Computed values

Task: estimate the rMS-RPBEl result for a neutral germanium-on-sulfur antisite (Ge_S) (site 7 of 9) in ordered Sn0.8Ge0.2S0.9Se0.1 [P1] (40-atom host supercell, chemical potentials taken from the elemental phases) (remark: doubtful: it includes the strain energy of another functional's geometry).
Answer: formation energy 1.40 eV

Task: estimate the PBE0 result for lithium indium tungstate [C2/c].
Answer: calculated widest gap near the Fermi level 5.477 eV and calculated gap between filled and empty levels 5.477 eV

Q: What does DFT-r2SCAN give for ordered Cs0.5Rb0.5MnBr3 [P-6m2] (remark: not the ground state; doubtful)?
A: The hole mass (harmonic mean over directions) is 1.174 m_e.

Q: What does HSE12s give for the (100) surface of Cd3Zn2S5 [Imm2] (7.9 Å film)?
A: The ionization potential is 6.75 eV.

Q: What does DFT-r2SCAN give for the (100) facet of Nb2W8Mo [C2/m] (15.6 Å thick film)?
A: The work function is 3.82 eV.

Q: What does PET-MAD-S 1.6 (machine-learned potential) give for ordered Ba5As1.5P1.5 [Amm2]?
A: The volume is 36.6 Å³ per atom.

Q: What does DFT-r2SCAN give for a neutral argon interstitial (Ar_i) in Sc3NiAl5 [P31m] (supercell of 27 atoms)?
A: The density of states within about 0.4 eV of the Fermi level is 0.364 states/eV per atom.

Task: estimate the HISS result for the neutral indium vacancy (V_In) in ordered Mg3In0.5Al0.5 [P4/mmm] (supercell of 32 atoms).
Answer: density of states within about 0.4 eV of the Fermi level 0.331 states/eV per atom

Q: What does DFT-r2SCAN give for the neutral iron vacancy (Vac_Fe) in VFe4Au [F-43m] (24-atom host supercell, chemical potentials taken from the elemental phases) (remark: doubtful)?
A: The formation energy is 1.26 eV.

Task: estimate the HISS result for a (100)-oriented slab of Zn2InAl2 (~10 Å thick, indexed on the ordered crystal's axes, outermost In replaced by Tl).
Answer: density of states within about 0.2 eV of the Fermi level 0.324 states/eV per atom

Q: What does DFT-r2SCAN give for Lu2Cu2SrPbSe6 [Amm2]?
A: The highest zone-centre vibration of the computed cell is 188.0 cm⁻¹ and the energy of mixing from LuCuPbSe3 and LuCuSrSe3 in the Cmcm structure is -0.351 meV/atom.

Q: What does DFT-HSE06 give for the neutral oxygen vacancy (V_O) (site 2 of 2) in YScAs2O8 [I-4m2] (supercell of 48 atoms)?
A: The mean outward shift of the defect site's first shell of neighbours is -0.260 Å and the largest shift of a host atom is 0.312 Å.

Q: What does DFT-r2SCAN give for a (010)-oriented slab of La2C2O (~9 Å thick, indexed on the ordered crystal's axes, outermost C replaced by N)?
A: The work function is 1.60 eV.

Q: What does HISS+SOC give for the (010) facet of ordered Mg0.2Cd0.4Zn0.4S [Cm] (5.9 Å thick film)?
A: The calculated band gap is 3.75 eV.

Task: estimate the DFT-PBEsol result for W2MoGe2Si4 [Fmm2].
Answer: density of states within about 0.4 eV of the Fermi level 0.173 states/eV per atom

Task: estimate the HISS result for LuPdSn [P31m].
Answer: density of states within about 0.4 eV of the Fermi level 0.312 states/eV per atom

Q: What does DFT-PBEsol give for Pt substituting for Fe (next to 8 Fe) in Fe3Ge [Fm-3m] (4.17% Pt)?
A: The density of states within about 0.4 eV of the Fermi level is 0.910 states/eV per atom, the spin polarisation near the Fermi level is -1.05 %, the net spin moment of the cell is 39.02 μB and the largest spin moment on one atom is 2.558 μB.

Q: What does MGGAC give for CaPb [P4/mmm]?
A: The density of states within about 0.2 eV of the Fermi level is 0.329 states/eV per atom.

Task: estimate the PET-OMat-S (machine-learned potential) result for ordered Zn0.3Cd0.5Hg0.2Se0.2Te0.8 [Pm].
Answer: transverse speed of sound in a polycrystal 1.629 km/s and elastic Debye temperature 169.1 K

Task: estimate the DFT-HSE06 result for sulfur at the nitrogen position (S_N) in Na5MoNO4 [Cmcm] (on 1 of 4 sublattice sites).
Answer: substitution energy -0.46 eV

Q: What does HSE12s give for a 2D sheet of ordered Sn0.5Ge0.5Te [R3m] (1-layer) (remark: doubtful)?
A: The ionization potential is 5.01 eV.

Task: estimate the DFT-r2SCAN result for a neutral ruthenium-on-copper antisite (Ru_Cu) in RuNi2Cu [P-6m2] (36-atom host supercell, chemical potentials taken from the elemental phases).
Answer: formation energy 0.70 eV

Task: estimate the r2SCAN+rVV10 result for the neutral cobalt vacancy (V_Co) in Co2PtNiAl4 [R-3m] (32-atom host supercell, chemical potentials taken from the elemental phases) (remark: doubtful: it includes the strain energy of another functional's geometry).
Answer: formation energy 0.56 eV

Q: What does DFT-HSE06 give for the neutral tellurium vacancy (V_Te) in Y8Si3Te3Se [R-3m] (30-atom host supercell, chemical potentials taken from the elemental phases) (remark: doubtful: it includes the strain energy of another functional's geometry)?
A: The formation energy is 4.12 eV.

Q: What does r2SCAN+SOC give for the (100) facet of MoPd2 [Cmcm] (4.1 Å thick film)?
A: The work function is 5.17 eV.

Task: estimate the DFT-HSE06 result for NbCo4Ag [F-43m] (remark: doubtful: it includes the strain energy of another functional's geometry).
Answer: formation energy 0.09 eV per atom

Q: What does BEEF-vdW give for CoAu3Al6 [P3m1]?
A: The density of states within about 0.2 eV of the Fermi level is 0.217 states/eV per atom.

Q: What does DFT-PBEsol give for CoPdNi3 [Cm]?
A: The calculated band gap is 0.00 eV.

Task: estimate the DFT-r2SCAN result for the (010) facet of ordered In0.2Al0.8As0.4Sb0.6 [Cm] (8.5 Å thick film).
Answer: calculated band gap 1.20 eV

Q: What does r2SCAN+rVV10 give for iodine at the sulfur position (I_S) (site 2 of 3) in ordered ReS1.5Te0.5 [P-1] (on 1 of 18 sublattice sites) (remark: doubtful: it includes the strain energy of another functional's geometry)?
A: The substitution energy is 2.36 eV.

Q: What does rev-vdW-DF2 give for a 2D sheet of alpha-titanium trichloride (1-layer)?
A: The formation energy is -1.73 eV per atom.

Q: What does N12 give for the (11-20) facet of Ru7Co [P-6m2] (6.7 Å thick film)?
A: The net magnetic moment is 0.15 μB per atom.